Zr2Zn, (100)-oriented film, approx. thickness 8 Å, Cd instead of the outermost Zn / WC / density of states within about 0.2 eV of the Fermi energy 1.124 states/eV per atom